DFT results

LiRu7N (space group Imm2), wavelength: 633, thickness: 10; r2SCAN, from the optical spectrum; plasma frequency of the Drude term: 5.03 eV
Ca$_{3}$Pd (space group Pnma); r2SCAN, from the optical spectrum; plasma frequency of the Drude term: 2.72 eV
cubic SrNbO$_{3}$; r2SCAN, from the optical spectrum; plasma frequency of the Drude term: 4.81 eV
Pd2Pb5Te2 (space group R-3m); r2SCAN, from the optical spectrum; plasma frequency of the Drude term: 4.28 eV
Pr$_{2}$Sc$_{3}$S$_{6}$ (space group C2/m); r2SCAN, from the optical spectrum; plasma frequency of the Drude term: 4.19 eV
Ho$_{3}$AsSeS (space group P3m1); r2SCAN+rVV10, from the optical spectrum; plasma frequency of the Drude term: 4.34 eV
Tl$_{3}$HfS$_{2}$ (space group R3m); r2SCAN+rVV10, from the optical spectrum; plasma frequency of the Drude term: 4.45 eV
Rh$_{2}$Ir (space group P6$_{3}$/mmc), wavelength: 633, thickness: 10; PBEsol, from the optical spectrum; plasma frequency of the Drude term: 8.14 eV
Y$_{4}$N$_{3}$S (space group R$\bar{3}$m); r2SCAN+rVV10, from the optical spectrum; plasma frequency of the Drude term: 3.62 eV
NbNCl (space group Pmmn); r2SCAN, from the optical spectrum; plasma frequency of the Drude term: 3.63 eV
Li$_{5}$ZnSi$_{2}$ (space group I$\bar{4}$2d); r2SCAN, from the optical spectrum; plasma frequency of the Drude term: 4.76 eV
Y$_{4}$PtS$_{2}$ (space group Cmcm); r2SCAN, from the optical spectrum; plasma frequency of the Drude term: 2.55 eV